Task: estimate the r2SCAN result for the Pd–H complex (Pd_Si–H_i) in Si (silicon) (C1 geometry, q = 0).
Answer: bond length r(H–Pd) at the defect centre (64-site cell, one-point Brillouin-zone sampling) 1.670 Å and total spin magnetic moment 1 Bohr magnetons